{"formula": "Pt4TiSr2Ge3", "sg": "P-4m2", "xc": "DFT (r2SCAN)", "bulk modulus B0 [GPa]": 114}
{"formula": "Mn2SrF6", "sg": "P-31m", "xc": "r2SCAN+U", "bulk modulus B0 [GPa]": 66}
{"formula": "InAgMg2", "sg": "P4/mmm", "xc": "DFT (r2SCAN)", "Ag 4d PDOS at EF (states/eV/Ag atom)": 0.040, "In 5s PDOS at EF (states/eV/In atom)": 0.091, "In 5p PDOS at EF (states/eV/In atom)": 0.56}
{"formula": "NaTeO2Br", "sg": "P21/m", "xc": "r2SCAN + spin-orbit coupling", "Eg (r2SCAN+SOC) [eV]": 2.63}
{"formula": "VMnTlS3", "sg": "Cmcm", "xc": "r2SCAN shifted to the HSE06 gap", "static refractive index n(0)": 3.10, "high-frequency dielectric constant": 9.63, "refractive index n (λ = 589 nm)": 2.71, "birefringence in the long-wavelength limit": 0.753, "optical birefringence at 589 nm": 0.844, "energy at which direct absorption first reaches 1 per micrometre [eV]": 1.41}
{"formula": "WAmBaKO6", "sg": "F-43m", "xc": "DFT (r2SCAN)", "W–O nearest-neighbor distance [angstrom]": 1.93, "Am–O nearest-neighbor distance [angstrom]": 2.31, "Ba–O nearest-neighbor distance [angstrom]": 3.00, "K–O nearest-neighbor distance [angstrom]": 3.00}
{"formula": "Fe7Pt", "sg": "Im-3m", "xc": "DFT (r2SCAN)", "Fe 3d PDOS at EF (states/eV/Fe atom)": 0.28, "Pt 5d PDOS at EF (states/eV/Pt atom)": 0.10}
{"formula": "Pd5ZrP", "sg": "P4/mmm", "xc": "DFT (r2SCAN)", "EFG tensor eigenvalue Vzz for Zr [×10²¹ V/m²]": 0.17, "asymmetry parameter of the electric field gradient at Zr": 0.00, "magnitude of the Zr quadrupole coupling constant [MHz]": 0.736, "highest pure quadrupole resonance frequency of zirconium [MHz]": 0.221, "EFG tensor eigenvalue Vzz for P [×10²¹ V/m²]": 3.31, "asymmetry parameter of the electric field gradient at P": 0.00}
{"formula": "Pa6PS5", "sg": "C2/m", "xc": "DFT (r2SCAN)", "saturation magnetisation μ_0M_s [T]": 0.093, "spin polarization at the Fermi level [%]": 30}
{"formula": "Pu2CsO6", "sg": "P-1", "xc": "r2SCAN+U", "volume per atom [A^3/atom]": 19.4}
{"formula": "Mg2InBi", "sg": "P4/mmm", "xc": "r2SCAN+rVV10", "unscreened Drude plasma energy [eV]": 7.66, "minimum principal-axis bare plasma energy ħω_p,min [eV]": 7.41, "position of the lowest plasmon resonance [eV]": 12.01, "negative of the ratio of the real to the imaginary part of the permittivity at 633 nm": 0.50, "opaque-surface solar absorptance α_sol [%]": 23, "luminous transmittance T_lum for a 10 nm thin film [%]": 21}
{"formula": "Mo6SnTe6", "sg": "C2/m", "xc": "r2SCAN+rVV10", "Sn 5s PDOS at EF (states/eV/Sn atom)": 0.003, "Sn 5p PDOS at EF (states/eV/Sn atom)": 0.096, "Mo 4d PDOS at EF (states/eV/Mo atom)": 0.20, "Te 5s PDOS at EF (states/eV/Te atom)": 0.003, "Te 5p PDOS at EF (states/eV/Te atom)": 0.055}
{"formula": "Rh2Pt6Sn", "sg": "P42/mnm", "xc": "DFT (r2SCAN)", "small-sphere absorption in water over the 400–700 nm range [μm²/μm³]": 13, "small-sphere absorption in water over the 700–1350 nm range [μm²/μm³]": 3.1}
{"formula": "CuAg2CeCl8", "sg": "P-1", "xc": "hybrid DFT (HSE06)", "calculated band gap [eV]": 1.59}
{"formula": "Ga2AuPt", "sg": "Pmc21", "xc": "DFT (r2SCAN)", "modulus of elasticity in shear [GPa]": 44.3, "elastic modulus [GPa]": 119, "Poisson's ratio": 0.34, "density [g/cm3]": 13.2, "bulk modulus (K) [GPa]": 124, "universal elastic anisotropy (AU)": 1.4}
{"formula": "NiB4", "sg": "R-3m", "xc": "DFT (r2SCAN)", "bulk modulus B0 [GPa]": 257}